Simulation summary

compound & case & method & remark & core-level C 1s binding-energy shift (relative to C bonded to H and 2 C in gaseous SiPh(OMe)3, a mean over 5 such atoms) [eV] \\
\hline
hydroxylated monoclinic HfO$_2$($\bar{1}$11) surface (2.3 terminal OH/nm², 2.3 bridging OH/nm²) & C atom (bonded to H and 2 C; one of 5 alike) of intact adsorbed SiPh(OMe)3, adsorption density 0.76 nm⁻² & PBEsol ΔSCF on r2SCAN+rVV10 geometries & not checked against measurements & -0.79 \\